Simulation summary

RPBE//r2SCAN+rVV10 gives the reaction SiHCl3(g) → SiHCl2* + Cl* (dissociative adsorption) at two neighbouring rebonded atoms at a step's foot (bare Si and bare Si) on otherwise H-covered Si(001)-2×1 with rebonded SB steps (4.73 nm² cell) (remark: not checked against measurements) an adsorption energy before reaction (negative if bound) of 0.24 eV and a reaction energy (from the separated reactants to the product) of -1.83 eV.
HSE06-D3(BJ)//r2SCAN+rVV10 gives the etch step (*CH2)SiF2(CH3) + HF(g) → *CH3 + SiF3(CH3)(g) (HF breaking the last Si-C back bond) on α-cristobalite SiO2(101) with 4.9 single silanols per nm² (1.63 nm² cell) (remark: not checked against measurements) an adsorption energy before reaction (negative if bound) of -0.60 eV, a reaction energy (from the separated reactants to the separated products) of -1.02 eV, a reaction energy (from the separated reactants to the adsorbed products, before desorption) of -1.41 eV and a desorption energy of the gaseous product of 0.39 eV.
ωB97M-V//r2SCAN+rVV10 predicts that the etch step (*Si)2(*SiH)GeH + HCl(g) → (*Si)(*SiH)GeHCl + *SiH (HCl breaking the Ge-Si back bond) on H-terminated Si0.5Ge0.5(100)-(2×1) surface with one H per dimer atom (bonded neighbors of one Ge in the initial state: H (1.54 Å), Si (2.40 Å), Si (2.41 Å), Si (2.44 Å), lateral cell area 1.22 nm²) (remark: not checked against measurements; one random arrangement of the alloy) has an adsorption energy before reaction (negative if bound) of -0.21 eV and a reaction energy (from the separated reactants to the product, at the best site found) of 0.01 eV.